Simulation summary

r2SCAN predicts that the (111) surface of AuCu3-type lanthanum tristannide has a surface formation energy of 0.51 J/m².

r2SCAN predicts that monoclinic ScIrO4 (P2_1/c) has a formation energy of -2.06 eV per atom.

r2SCAN predicts that PrIr3B2 (P6/mmm) has an elastic shear modulus of 74 GPa and a Young's modulus (Y) of 199 GPa.

r2SCAN gives TaFe7Co24 (Pm-3m) a formation energy of 0.00 eV per atom.

r2SCAN gives the (210) surface of cubic Y2ZnS4 (Fd-3m) a surface formation energy of 0.70 J/m².

RPBE predicts that the (110) surface of tetragonal WMoSi4 (P4/mmm) has an adsorption energy of intact N2 (RPBE) of -0.69 eV.

r2SCAN+rVV10 predicts that tetragonal YBi2O4Br (P4/mmm) has a theoretical density of 7.90 g/cm³, an E_compound − E_competing phases of -83 meV/atom and a cohesive energy per atom of 5.02 eV per atom.

r2SCAN+rVV10 gives the neutral Bi vacancy (V_Bi) in hexagonal Au2Bi3 (P6_3/mmc) a change in total supercell magnetisation on introducing a vacancy of 0.00 Bohr magnetons.